| crystal | system | theory | remark | change in adsorption energy from the clean surface (positive if weaker) [eV] |
|---|---|---|---|---|
| Mo(N(CH3)2)4 adsorbed on Mo(110) precovered with 11.4 O per nm² | lateral cell area: 1.75 nm² | rev-vdW-DF2 | this method missed its lab check on clean surfaces; includes a transfer of charge that depends on the cell, and is probably overstated; an adsorbed state may be short-lived; it may split as it lands; the layer has a lower arrangement that the search missed; it binds differently on the clean surface | 1.81 |
| chd adsorbed on Ru(0001) precovered with 1.9 C6H6 per nm² | 1.59 nm² cell, chd: 1,3-cyclohexadiene | RPBE//rev-vdW-DF2 | the same calculation in rev-vdW-DF2 missed its lab check on clean surfaces; the clean surface's cell may differ in width | 1.23 |